* gaseous Mo(PH3)⁻, sextet, anion of: (phosphine)molybdenum: B2GP-PLYP-D3(BJ)//ωB97X-D3(BJ) (remark: the ion is at best metastable) electronic energy of the octet relative to the sextet 0.43 eV